First-principles data

## non-crystalline InGaZnO₄ formed by cooling at 3 kelvin per picosecond, O atom (bonded to 2 In, 1 Ga and 1 Zn at 1.93 to 2.24 Å), pristine, quenched model 5
HSE06 on r2SCAN geometries results
remark: such values missed their lab check; a learned potential made the glass; the sign means little, as η is near 1
¹⁷O C_Q: -2.05 MHz